First-principles data

AlSbSe4 (space group C2/m) by r²SCAN+rVV10 => ρλ along the worst axis 71.0 ×10⁻¹⁶ Ω m²
Y$_4$Co$_4$In (space group C2/m, #12) by r2SCAN meta-GGA => ρλ along the worst axis 61.9 ×10⁻¹⁶ Ω m²
Hf$_2$Zr$_3$Al (space group Pmc2$_1$, #26) by r2SCAN meta-GGA => ρλ along the worst axis 25.9 ×10⁻¹⁶ Ω m²
AuSn$_2$ (space group Pnnm, #58) by r2SCAN meta-GGA => ρλ along the worst axis 27.1 ×10⁻¹⁶ Ω m²
BaMn$_3$O$_6$ (space group C2/m, #12) by r²SCAN+U => ρλ along the worst axis 546 ×10⁻¹⁶ Ω m², current spin polarization 100 %
MnFeRh6 (space group P4/mmm) by r2SCAN meta-GGA => ρλ along the worst axis 9.15 ×10⁻¹⁶ Ω m², current spin polarization -7 %
AgGaAl (space group P3m1, #156) by r2SCAN meta-GGA => ρλ along the worst axis 17.4 ×10⁻¹⁶ Ω m²
LaCo$_2$B$_2$ (space group I4/mmm, #139) by r2SCAN meta-GGA => ρλ along the worst axis 16.4 ×10⁻¹⁶ Ω m²
CaLa$_4$Y$_3$S$_8$ (space group R$\bar{3}$m, #166) by r2SCAN meta-GGA => ρλ along the worst axis 16.5 ×10⁻¹⁶ Ω m²
Zr$_3$IrPdAuZn$_3$ (space group P$\bar{6}$, #174) by r2SCAN meta-GGA => ρλ along the worst axis 32.8 ×10⁻¹⁶ Ω m²
NbNiB$_3$ (space group Cmcm, #63) by r2SCAN meta-GGA => ρλ along the worst axis 15.9 ×10⁻¹⁶ Ω m², current spin polarization -8 %
Ca$_2$LaMg (space group I4/mmm, #139) by r2SCAN meta-GGA => ρλ along the worst axis 108 ×10⁻¹⁶ Ω m²
Ca$_3$Ag$_6$In$_5$ (space group Immm, #71) by r2SCAN meta-GGA => ρλ along the worst axis 19.7 ×10⁻¹⁶ Ω m²
Sc$_4$NiGe$_3$ (space group Pmm2, #25) by r2SCAN meta-GGA => ρλ along the worst axis 42.0 ×10⁻¹⁶ Ω m²
Ca$_4$NiPt (space group C2/c, #15) by r2SCAN meta-GGA => ρλ along the worst axis 39.5 ×10⁻¹⁶ Ω m², current spin polarization -5 %
BaIr3Ge2 (space group P6/mmm) by r2SCAN meta-GGA => ρλ along the worst axis 36.5 ×10⁻¹⁶ Ω m²